With hybrid DFT (HSE06), we obtain for Ru on Sn's site in rutile SnO2 (P42/mnm) (charge 0, spin 1, about D2h symmetry, nucleus: Ru with 6 O at 1.98 to 2.01 Å, part of the defect and with the most spin) (remark: transition-metal guests' couplings missed their lab check; the orbital term is left out, and may be large) an A_iso(¹⁰¹Ru) of 80.0 MHz and a ¹⁰¹Ru uniaxial hyperfine parameter (A∥ − A_iso)/2 of -19.2 MHz.